{"compound": "BiO₈SbSc₂", "space_group": "Cmmm, #65", "method": "SevenNet-l3i5 (machine-learned potential)", "mean atomic volume [Å3/atom]": 12.8}
{"compound": "(001) AgBS₂ surface", "space_group": "P2₁, #4", "system": "film thickness 14.2 Å", "method": "HISS", "theoretical band gap E_g [eV]": 2.50}
{"compound": "La9In3C2", "space_group": "P-3m1", "system": "neutral N interstitial, 28-atom cell, from the pure elements", "method": "HSE06", "remark": "doubtful: it includes the strain energy of another functional's geometry", "E_form [eV]": -3.18}
{"compound": "C₇Hf₅Zr₂", "space_group": "I4/mmm, #139", "system": "N dopant on a C site (next to 2 Hf and 4 Zr), with 14.3% nitrogen", "method": "SCAN", "density of states within about 0.4 eV of the Fermi energy [states/eV per atom]": 0.133}